Computed values

r2SCAN meta-GGA predicts that the (010) surface plane of AgZn$_2$Al (Pmm2) (remark: on the ZnAl side of (010), next to Al) has an activation barrier E$_a$ for dissociative adsorption of CH$_4$(g) calculated with the r2SCAN functional of 1.976 eV and a TS energy for CH$_4$ bond scission calculated with the r2SCAN meta-GGA of 1.98 eV. r2SCAN meta-GGA gives the (111) surface plane of FePd$_7$ (Fm$\bar{3}$m) (remark: on the FePd3 side of (111), next to Pd) an activation barrier E$_a$ for dissociative adsorption of CH$_4$(g) calculated with the r2SCAN functional of 0.784 eV, an E$_a$(CH$_4$* dissociation, r2SCAN) of 0.88 eV, a TS energy for CH$_4$ bond scission calculated with the r2SCAN meta-GGA of 0.78 eV and an adsorption energy ΔE$_{ads}$ of CH$_4$ dissociated into neighboring fragments, calculated with r2SCAN of 0.26 eV.